compound & symmetry & case & theory & result \\
\hline
ScMoSi & #189 & (30-31)-oriented surface & r2SCAN meta-GGA & surface energy σ 2.06 J/m^2 \\
Zr3TaSi2 & #42 & (010)-oriented surface & r2SCAN meta-GGA & surface energy σ 2.51 J/m^2 \\
HfNb2B4 & #71 & - & r2SCAN meta-GGA & ρ_calc 8.99 g/cm³; signed distance to the hull of all other phases (positive above) 12 meV/atom; energy of cohesion 7.22 eV per atom; density of states at the Fermi level 0.14 per eV per atom \\
P4Se5 & #33 & (110)-oriented surface & r2SCAN+D4 & surface energy σ 0.08 J/m^2 \\